Calculated properties

EAM (force field) gives CoAu₅ in P4/mmm, no. 123 a bulk modulus of 172 GPa.
PET-OMat-S (machine-learned potential) predicts that LaAu₃ in P6₃/mmc, no. 194 has a bulk modulus of 82 GPa.
SevenNet-0 (machine-learned potential) gives Ba2MgZnGe2 in C2/m a bulk modulus of 34 GPa.
MACE-MPA-0 (machine-learned potential) gives NiPd₃Au₃In₂ in Cm, no. 8 a bulk modulus of 123 GPa.
PET-OMat-S (machine-learned potential) gives MgSc₂Se in R3̄m, no. 166 a bulk modulus of 51 GPa.
r²SCAN predicts that Ta₃TiC₃Si in Cm, no. 8 has a bulk modulus of 140 GPa.
PET-OMat-S (machine-learned potential) predicts that Gd₃Pd₃Cd₂Sn in Amm2, no. 38 has a bulk modulus of 77 GPa.
PBEsol gives TaPtSi in P21/m a bulk modulus of 217 GPa.